the reaction BO* → B* + O* on Si-terminated MnP-type RhSi(011) (axes b < a < c) by rev-vdW-DF2 (remark: not checked against measurements) => energy of reaction with all species adsorbed separately 2.38 eV
a-HfO₂ with a surface OH coverage of 6.7 per nm², reaction O-[C4H12NSi]* + Hf(MeCp)2Me(OMe) → O-Hf(MeCp)2(OMe)* + [C4H12NSi]Me (Hf(MeCp)2Me(OMe) = methoxo(methyl)bis(methylcyclopentadienyl)hafnium) at a full inhibitor layer of bis(dimethylamino)dimethylsilane (bound by SiMe2(NMe2)2 + H* → SiC4H12N* + C2H7N; 1.7 per nm²), 1.19 nm² periodic slab, gas held at 10 Pa by transition-state theory on ωB97M-V//r2SCAN+rVV10 (remark: not checked against measurements; from a constrained structure, not a true saddle; one patch of a glass that a learned potential made; other bonds change too; the final products' energy is unknown; with estimated vibrations) => base-10 logarithm of the per-site net rate in s⁻¹ at 150 °C, assuming no competing reactions -42.3, base-10 logarithm of the per-site net rate in s⁻¹ at 250 °C, assuming no competing reactions -35.0, base-10 logarithm of the per-site net rate in s⁻¹ at 350 °C, assuming no competing reactions -30.0